First-principles data

formula	system	theory	distance from the Br atom to its nearest neighbour, Si (charge -2) [Å]	displacement of the Br atom from the lattice site (charge -2) [Å]	distance from the Br atom to its nearest neighbour, Si (charge -3) [Å]	displacement of the Br atom from the lattice site (charge -3) [Å]	distance from the Br atom to its nearest neighbour, Si (charge -4) [Å]	displacement of the Br atom from the lattice site (charge -4) [Å]
alpha-Si3N4	Br atom occupying a N lattice site (Br_N), on the 6c site with 3 Si neighbours at a mean 1.73 Å	DD-RSH-CAM	2.44	2.51	2.52	2.37	2.54	2.45